With PET-OMat-S (machine-learned potential), we obtain for rhombohedral CsNa2InCl6 (space group R3, rhombohedral) a bulk modulus of 14 GPa.
With HSE, we obtain for orthorhombic MgZrCo (space group Cmcm, orthorhombic) a bulk modulus of 75 GPa.